Calculated properties

[r²SCAN+rVV10] Ge4SSeTe2 (space group Pm) (remark: doubtful: it includes the strain energy of another functional's geometry): formation energy from the elements = -0.09 eV per atom
[DFT (r2SCAN)] gallium(III) antimonide (space group P63/mmc) (remark: doubtful: it includes the strain energy of another functional's geometry): formation energy from the elements = 0.09 eV per atom; vs measured: GaSb (F-43m): formation enthalpy = -41.8 kJ/mol (298 K)